MACE-MPA-0+D3(BJ) (machine-learned potential) run on Sr2Au2MgO2Se2 (I4/mmm) (remark: without LO-TO splitting) finished: highest-frequency Γ mode without LO–TO splitting = 504 cm-1
PET-MAD-S 1.6 (machine-learned potential) run on NaLiMgS2 (P3m1) finished: cell volume per atom = 19.5 Å³/atom
DFT-PBEsol run on Al6P3AsSb2 (P3m1), +1% uniaxial strain along [0001], other dimensions held finished: strain energy E_s = 1.005 meV per atom, axial stress under uniaxial loading (tensile positive) = 1.424 GPa
r2SCAN+D3(BJ) run on Li2HfI6 (R-3) finished: electron effective mass = 1.57 m0
DFT-HSE06 run on InSn (P6_3/mmc) finished: cell volume per atom = 29.1 Å³/atom
DFT-PBEsol run on SrIr3B2 (P6/mmm) finished: minimum optical phonon frequency ω_min at the Γ point (imaginary modes negative) = 95.07 cm-1, phonon-induced electrical resistivity parallel to the basal plane at 300 K = 12.26 μΩ·cm, e-ph resistivity at 300 K (I ∥ c) = 12.78 μΩ·cm, λ_e-ph = 0.198, electron mean free path (EMFP) at 300 K = 20.32 nm
WC run on Sc2Te2S (C2/c) (remark: doubtful: it includes the strain energy of another functional's geometry) finished: formation energy per atom = -1.40 eV/atom
DFT-r2SCAN run on Au10InSn (C2/m) (remark: without LO-TO splitting) finished: highest-frequency Γ mode without LO–TO splitting = 141 cm-1
r2SCAN+rVV10 run on AgCuPbSiTe4 (I-4) finished: formation energy per atom = -0.11 eV/atom
rVV10 run on TiReS3Se (P3m1) finished: mean density of states in a window of roughly ±0.2 eV centred on E_F = 0.719 states/eV per atom, electron spin polarization in an energy window around E_F = 38.15 %, G_H = 18.76 GPa, modulus of elasticity (Hill average) = 49.98 GPa, elastic stiffness coefficient c11 = 113.1 GPa, elastic stiffness coefficient c12 = 73.62 GPa
HSE12 run on HfCoCuAl (Pmm2), lattice fixed to that of TiCoCuAl finished: calculated energy gap = 0.00 eV
DFT (LDA) run on cesium hexachlororuthenate(IV) (Fm-3m) finished: maximum local spin moment = 1.399 μB
DFT-r2SCAN run on TiCr5Ga2 (P-4m2) finished: formation energy per atom = 0.08 eV/atom
DFT-PBEsol run on CaIrCuSi2 (I-4m2) (remark: without LO-TO splitting) finished: highest-frequency Γ mode without LO–TO splitting = 415 cm-1
r2SCAN-L run on Sr2Ir2GaSi (P4mm) finished: mean density of states in a window of roughly ±0.4 eV centred on E_F = 0.483 states/eV per atom
DFT-PBEsol run on ordered Sn0.1875Si0.3125Ge0.5 (R3m) finished: B_0 = 66 GPa
DFT-PBEsol run on Fe2Al3 (I4/mmm) finished: calculated energy gap = 0.00 eV
rev-vdW-DF2 run on Se2PtS6 (C2/m) (remark: doubtful) finished: hole effective mass m_h* harmonically averaged over directions = 0.949 m0
DFT-PBEsol run on Ta2MoCO2 (Pm) (remark: without LO-TO splitting) finished: highest-frequency Γ mode without LO–TO splitting = 765 cm-1
DFT-r2SCAN run on Na2LiInI4 (I4/mmm) finished: cell volume per atom = 35.0 Å³/atom
SOGGA run on Ni3Sn (I4/mmm) finished: (ρλ)_ab = 12.56 10⁻¹⁶ Ω m², out-of-plane (c-axis) ρλ product = 6.008 10⁻¹⁶ Ω m², relative energy vs. the Pm-3m polymorph = 23.33 meV per atom
DFT (LDA) run on Lu3SeP2 (Immm) finished: cell volume per atom = 20.2 Å³/atom
DFT-HSE06 run on Mg2CdN2 (I4/mmm), on the lattice of Mg2ZnN2 (remark: doubtful) finished: calculated energy gap = 0.44 eV
HSE06+D3(BJ) run on Ta2NbVS8 (Pmm2) (remark: doubtful: the cell isn't fully relaxed) finished: formation energy per atom = -1.26 eV/atom
DFT-r2SCAN run on Ag3SiF7 (Cm) (remark: doubtful) finished: hole effective mass m_h* harmonically averaged over directions = 3.188 m0
PET-OMAD-S (machine-learned potential) run on ThCr2Si2-type BaRu2As2 (I4/mmm) finished: B_0 = 77 GPa
HSE06+D3(BJ) run on Te4As3PI4 (P3m1) finished: calculated direct band gap = 1.463 eV
HISS+SOC run on Sn3SiO8 (Cmmm) finished: cell volume per atom = 10.6 Å³/atom
AM05 run on Ba2Y2O5 (C2/m) finished: electron effective mass = 0.69 m0
DFT-r2SCAN run on wurtzite gallium phosphide (P6_3mc), -2.25% isotropic strain within the (11-20) plane finished: strain energy E_s = 13.17 meV per atom, mean in-plane stress σ_∥ (positive = tensile) = -4.601 GPa
DFT-PBEsol run on TaWIr6 (P-6m2) finished: formation energy per atom = -0.53 eV/atom
PBEsol+D3 run on RbLiZnO2 (P3m1) finished: cell volume per atom = 13.1 Å³/atom